First-principles data

Task: estimate the r²SCAN result for a (010) slab of monoclinic Ti7O13 (titanium oxide) (C2/m).
Answer: specific surface energy 0.83 J m⁻²

Task: estimate the r²SCAN result for a (001) slab of monoclinic LiAgZn4Al2O8 (P21).
Answer: specific surface energy 1.02 J m⁻²